DFT results

| Crystal | Space group | Case | Method | Remark | Result |
|---|---|---|---|---|---|
| tetragonal CaSnZr2S6 | P4/mmm, No. 123 | - | GGA-PBE | - | volume 24.7 Å³/atom |
| cubic KNbO3 | Pm-3m, No. 221 | +2.4% uniaxial strain along [111] | DFT-LDA | - | lowest optical phonon at the zone centre (negative if imaginary) -149.1 cm⁻¹ |
| hexagonal LiTaF3 | P6_3/mmc, No. 194 | - | GGA-PBEsol | - | lattice constant a 5.470 Å; lattice constant c 6.603 Å; density 4.753 g/cm³; mean distance to the nearest neighbour 1.874 Å; shortest distance from Li to its first shell of neighbours 1.810 Å; longest distance from Li to its first shell of neighbours 1.810 Å |
| trigonal HgZnSeTe | P3m1, No. 156 | -1.5% biaxial strain in the (11-20) plane | PET-OMat-S (machine-learned potential) | without LO-TO splitting | highest zone-center phonon frequency 199 cm-1 |
| PbSnTe2 | Pmma | -0.5% biaxial strain in the (001) plane | r²SCAN | - | longest distance from Sn to its first shell of neighbours 3.221 Å; strain normal to the (001) plane 0.600 % |
| Pb2CoZnS4 | P4/mmm | - | GGA-PBEsol | - | net magnetic moment 0.22 μB/atom |
| Pt10AuAlP2 | Pmmm | - | GGA-PBE | - | lattice constant a 3.910 Å; lattice constant b 7.088 Å; lattice constant c 7.901 Å; density 16.96 g/cm³; mean distance to the nearest neighbour 2.519 Å; shortest distance from Au to its first shell of neighbours 2.866 Å |
| cubic RuIr | Pm-3m, No. 221 | on the lattice of RuTa | GGA-PBE | doubtful | density of states within about 0.2 eV of the Fermi level 1.517 states/eV per atom; mean Fermi velocity 4.314 10⁵ m/s |
| trigonal InAlSb2 | P3m1, No. 156 | - | RPBE | - | calculated smallest direct gap 0.582 eV |
| orthorhombic Cs2CuNbSe4 | Fddd, No. 70 | at 1.5 GPa | HSEsol | - | calculated smallest direct gap 2.846 eV |
| orthorhombic TaW | Cmmm, No. 65 | -3% uniaxial strain along [100] | EAM (force field) | without LO-TO splitting | highest zone-center phonon frequency 201 cm-1 |
| W2MoSi6 | C222 | -1% biaxial strain in the (001) plane | GGA-PBEsol | without LO-TO splitting | highest zone-center phonon frequency 426 cm-1 |